Crystal  System  Theory  Remark  Result
H_i in amorphous SnO2  structure 3, 156 atoms per cell  HISS  a learned potential made the glass; not checked against measurements  (+1/-1) CTL below the CBM (minimum-energy site for each charge, hydridic H only at -1) -1.12 eV; depth of the thermodynamic transition level ε(+1/-1) below the CBM, using the most stable site for each charge -0.81 eV
fluorine substituting for oxygen in amorphous indium gallium zinc oxide (In:Ga:Zn = 1:4:1)  in place of an O atom that had two Ga neighbors at 1.87 and 2.10 Å and one In neighbor at 2.18 Å  HISS  a learned potential made the glass; not checked against measurements; one site in one model; one of its charges may have a lower form  transition level (+1/-1) below Ec -0.84 eV
interstitial O in amorphous In-Ga-Zn oxide (In:Ga:Zn = 2:1:2)  at a site where it rests at charge 0 as a peroxide ion, with O bonded to Zn at 2.10 Å, In at 2.20 Å, In at 2.23 Å, and O bonded to In at 2.30 Å, In at 2.41 Å, In at 2.44 Å  HISS  a learned potential made the glass; not checked against measurements, and a related check on crystals missed; one site in one model  transition level (0/-2) below Ec 1.35 eV; transition level (0/-2) above Ev 1.95 eV
interstitial H in amorphous In-Ga-Sn-O with an In:Ga:Sn atomic ratio of 4:1:1  structure 4, 155 atoms per cell  HSE06  a learned potential made the glass; not checked against measurements; the RPA puts such levels lower in energy  (+1/-1) CTL below the CBM (minimum-energy site for each charge, hydridic H only at -1) -1.30 eV; depth of the thermodynamic transition level ε(+1/-1) below the CBM, using the most stable site for each charge -1.08 eV
self-trapped holes (a peroxide at charge +2) in amorphous Ga-Zn oxide (Ga:Zn = 1:1)  VBM-site average  DD-PBE0  a learned potential made the glass; not checked against measurements, and a related check on crystals missed  transition level (+2/0) below Ec 2.76 eV; transition level (+2/0) above Ev 1.45 eV
substitutional N on the O site in amorphous In-Ga-O (In:Ga = 1:5)  in place of an O atom that had two Ga neighbors at 1.86 and 1.89 Å and one In neighbor at 2.08 Å  HSE06  a learned potential made the glass; not checked against measurements, and a related check on crystals missed; a single hole may be bound too weakly; one site in one model; includes a lasting rearrangement of the glass  donor level (+1/0) below Ec 2.17 eV; donor level (+1/0) above Ev 1.07 eV
O interstitial in amorphous Ga-Zn-O (Ga:Zn = 1:2)  where the defect of charge 0 is a peroxide species, first O coordinated to Ga at 1.86 Å and Zn at 2.09 Å, second to Zn at 1.91 and 2.12 Å  HSE06  a learned potential made the glass; not checked against measurements, and a related check on crystals missed; a single hole may be bound too weakly; one site in one model; includes a lasting rearrangement of the glass; a lower form of another sort isn't counted  acceptor level (0/-1) below Ec 1.05 eV; double acceptor level (-1/-2) below Ec 1.70 eV; acceptor level (0/-1) above Ev 1.71 eV; double acceptor level (-1/-2) above Ev 1.06 eV
O vacancy filled by one H in amorphous Al-Sn-Zn oxide, Al:Sn:Zn atomic ratio 1:2:4  site mean  r2SCAN  a learned potential made the glass; not checked against measurements; the RPA puts such levels lower in energy; some of its traps are shallow in r2SCAN, and may ionise in a larger cell; at some sites another trap is over 1 eV lower  transition level (+1/-1) below Ec -0.67 eV; depth of the ε(+1/-1) transition level below the CBM, after any downhill hop at each charge -0.69 eV
interstitial O in amorphous In-Ga-Zn oxide (In:Ga:Zn = 3:1:2)  at a site where it rests at charge 0 as a peroxide ion, with O bonded to Ga at 1.86 Å, In at 2.27 Å, and O bonded to Zn at 2.02 Å, In at 2.32 Å  DD-PBE0  a learned potential made the glass; not checked against measurements, and a related check on crystals missed; a single hole may be bound too weakly; one site in one model  acceptor level (0/-1) below Ec 0.39 eV; double acceptor level (-1/-2) below Ec 1.46 eV
oxygen vacancy in amorphous Ga–Zn–O (Ga:Zn = 1:5)  site mean  r2SCAN  a learned potential made the glass; not checked against measurements; the RPA puts such levels lower in energy  transition level (+2/0) below Ec 0.04 eV; depth of the ε(+2/0) transition level below the CBM, after any downhill hop at each charge -0.12 eV
V_O in amorphous In-Al-Zn-O (In:Al:Zn = 3:1:2 at. ratio)  O environment 2In + 1Zn, 3-site mean  HSE06  a learned potential made the glass; not checked against measurements; the RPA puts such levels lower in energy; some of its traps are shallow in r2SCAN, and may ionise in a larger cell  transition level (+2/0) below Ec -0.21 eV; depth of the ε(+2/0) transition level below the CBM, after any downhill hop at each charge -0.33 eV; +2/0 transition level below the conduction band, with both charges kept at one site -0.04 eV
quartz-type GeO2  interstitial Cu  DD-RSH-CAM  a lower state may be missing; less sure for a partly filled d or f shell; the host's gap may be too wide; this method missed its lab check  donor level (+1/0) below Ec 0.28 eV